gaseous HfCl4(C2H4), name: tetrachloro(ethylene)hafnium
functional: ωB97M-V without VV10//ωB97X-D3(BJ)
μ: 3.27 D

HfO2:Sr (3.12 cat%) in the monoclinic P21/c phase with compensating V_O on 1.56% of sites, coherent with the (111) plane of the polar phase at -1% biaxial strain, in its own most stable orientation, one SQS supercell (Hf31SrO63)
functional: r²SCAN
remark: not checked against measurements; the monoclinic phase is strongly distorted
mean static dielectric constant at fixed strain: 22.7
clamped out-of-plane static permittivity, long axis ≈55° and twofold axis ≈55° from the film normal, normal within its acute angle: 20.5
average ion-clamped dielectric constant ε_∞: 4.49
smallest principal static relative permittivity, strain-clamped: 15.4
intermediate principal clamped static permittivity ε^S: 21.8
largest principal low-frequency dielectric constant, clamped (fixed strain): 31.1

a regular Hf-O bond near the interface of orthorhombic Hf0.5Zr0.5O2(100) on amorphous SiO2, 0.2 Å into the orthorhombic Hf0.5Zr0.5O2 from interface 1, total charge 0, reaction: Hf-O + H2 → Hf-H + H-O
functional: HISS
remark: one path at one site in one model; not checked against measurements
IS energy referenced to the separated reactants, neutral site and gas-phase H2: -0.04 eV
ΔE_TS vs. neutral site + H2(g): 2.32 eV
relative energy of the final state (zero: separated neutral site and H2 gas molecule): 0.40 eV

one magnesium atom on a free-standing graphene sheet with a double-vacancy defect
functional: r²SCAN+rVV10
remark: this method missed its lab check
binding strength at the deepest site, measured from the isolated atom (positive if bound): 1.98 eV
energy of the transition state for crossing the sheet, with the free atom as zero: -1.07 eV
adsorption energy at the most stable site relative to bulk Mg, negative if more stable than the bulk: -0.17 eV
transition-state energy of through-layer migration, bulk magnesium as reference: 0.74 eV
energy of the most strongly bound site measured from the adatom state on the pristine sheet: -1.84 eV
E_TS for penetration vs. adatom on the pristine sheet: -0.93 eV

amorphous Al2O3 surface with an OH density of 7.2 nm⁻², reaction MoCl5 → MoCl5* (between the inhibitors) at a full inhibitor layer of bis(dimethylamino)dimethylsilane (bound by SiMe2(NMe2)2 + H* → SiC4H12N* + C2H7N; 1.8 per nm²), 1.11 nm² supercell, gas pressure 10 Pa
functional: transition-state theory on rev-vdW-DF2//r²SCAN+rVV10
remark: not checked against measurements; from a constrained structure, not a true saddle; one patch of a glass that a learned potential made; the slab has a lower form; the top may be a constrained point on the way into the layer; with estimated vibrations
log10 of the rate constant from the adsorbed state in s⁻¹ at 400 °C: 9.7

MgO (Fm-3m), vacancy of Mg next to interstitial H, charge +1, spin 1, about Cs symmetry, nucleus: O with 5 Mg at 2.12 to 2.23 Å, 2.96 Å from the atom with the most spin
functional: HSE
remark: HSE06, which gave the structure, may spread the hole too far
isotropic hyperfine interaction with the oxygen-17 nucleus: -21.1 MHz
axial component of the ¹⁷O hyperfine tensor, (A∥ − A_iso)/2: -53.3 MHz
¹⁷O quadrupolar coupling constant C_Q: -13.5 MHz
EFG asymmetry parameter η: 0.03
N↑ − N↓ in the atom's Voronoi cell: 0.716 electrons
s-orbital spin population in the atom's PAW sphere: 0.011 electrons

zirconium carbosulfide MAX phase, cell and coordinates from the r²SCAN meta-GGA
functional: r²SCAN with spin–orbit coupling + Boltzmann transport with a constant mean free path
remark: the same calculation in r2SCAN missed its lab check; so anisotropic that a polycrystal's value can lie far from the mean
apparent carrier concentration from the magnitude of the mean Hall coefficient at 295 K: 0.315 ×10²² cm⁻³
Hall mobility per nanometre of carrier mean free path (T = 295 K): 6.64 cm2/V·s

amorphous Ga-Zn mixed oxide with a molar Ga-to-Zn ratio of 1:5, Zn atom (bonded to 3 O; 2.92 Å from the defect) at an O vacancy holding one H (charge +1; as H on metal; the missing O was bonded to 1 Ga and 2 Zn; nearest metals Ga at 1.9 Å, Zn at 2.0 Å, Zn at 2.6 Å, Zn at 2.8 Å and Zn at 2.9 Å)
functional: r²SCAN
remark: such values missed their lab check; a learned potential made the glass; includes a lasting rearrangement of the glass
⁶⁷Zn NMR quadrupolar coupling parameter C_Q: 47.5 MHz
EFG asymmetry parameter η: 0.67

tetragonal ZrO2 (P42/nmc) whose cation sites are 12.5% Gd and 6.25% Ce and whose O sites are 3.12% vacant for charge compensation, cell and ions relaxed to zero stress, single Zr26Gd4Ce2O62 SQS cell
functional: r²SCAN+rVV10
remark: this method missed its lab check
relative energy with respect to the monoclinic phase: -48.8 meV per formula unit

bare amorphous HfO2, MoCl5 adsorbed on a full inhibitor layer of aniline (bound by aniline → C6H6N* + H*; 1.7 per nm²), less one molecule per cell,, 1.19 nm² cell, gas at 10 Pa
functional: transition-state theory on r²SCAN+rVV10
remark: not checked against measurements; one patch of a glass that a learned potential made; the reference layer relaxed to a lower form; with estimated vibrations
lg θ_eq for molecular adsorption at 400 °C, with no reactions considered: 0.0

•C≡Si3 center with H added close to the SiO2/4H-SiC{0001} interface of model 2, 1.0 Å deep in 4H-SiC, interface 2, C-face (000-1) 4H-SiC/SiO2
functional: HISS
remark: one site in one model; a lower structure may be missing; the same calculation in HSE06 missed its lab check
hydrogen binding energy (positive when bound, relative to the free atom) for a charge-conserving reaction at q = 0: 4.40 eV
H binding energy E_B w.r.t. the free atom in the p-type limit (E_F at the VBM of 4H-SiC, positive means bound): 4.40 eV
hydrogen binding energy referenced to the isolated atom (Fermi energy at the center of the 4H-SiC bandgap, positive if favorable): 4.40 eV
hydrogen binding energy referenced to the isolated atom in the n-type limit (Fermi energy at the CBM of 4H-SiC, positive if favorable): 2.72 eV

α-AlF3 (11-20), reaction Al* + F* + Ga(NMe2)3(g) → Al(NMe2)* + GaF(NMe2)2(g) at a top Al atom (originally bonded to 5 F), A = 1.39 nm² per surface cell
functional: rev-vdW-DF2//r²SCAN+rVV10
remark: not checked against measurements
reaction energy for uptake of the ligand: -0.08 eV

reaction ring-C6* → chain-C6* on Al/Ir-terminated IrAl(110), chain-C6: a chain of bare carbon atoms, ring-C6: a ring of bare carbon atoms
functional: harmonic transition-state theory on RPBE//rev-vdW-DF2
200 °C forward rate constant, log10(k/s⁻¹): 6.8
300 °C forward rate constant, log10(k/s⁻¹): 8.0
400 °C forward rate constant, log10(k/s⁻¹): 8.8
300 °C reverse rate constant, log10(k/s⁻¹): -3.6

Si–O bond cleavage in the silicon oxynitride cluster model SiF3-OSi(NH2)3 by HF in aqueous solution, extra explicit waters: 3, etchant: 1 M, mechanism: associative
functional: r²SCAN-D4/SMD//B3LYP-D4
remark: this method missed its lab check; the change with temperature is unreliable
log10 of the pseudo-first-order Eyring rate constant per bond in s⁻¹ at 80 °C and 1 mol/L etchant: 7.9

reaction CO2* → CO* + O* on Si-terminated CoSi2(111) precovered with 3.6 CO per nm², lateral cell area: 1.12 nm²
functional: rev-vdW-DF2
remark: this method missed its lab check on clean surfaces' barriers
E_TS − E_IS, with the adsorbed reactant as initial state: 0.83 eV
transition-state energy relative to the separately adsorbed products: 0.25 eV
TS energy shift, covered minus clean surface, gas-referenced: -0.15 eV

vapor-phase conversion of ZrF4 and SiH2Cl2 into ZrClF3 and SiH2ClF by exchange of ligands
functional: PW6B95-D3(BJ)//ωB97X-D3(BJ)
remark: not checked against measurements
singlet TS enthalpy relative to isolated reactants (T = 298 K): 28.1 kJ mol⁻¹